DFT results

According to PET-OMat-S (machine-learned potential), Ti$_2$CoNiSi$_2$ (P2$_1$/m) has a shear modulus (Hill average) of 87.19 GPa and a Young's modulus (Hill average) of 223.1 GPa.

At the PET-MAD-S 1.6 (machine-learned potential) level, CdSn3S4 (R-3m) shows a volume of 23.5 Å³/atom.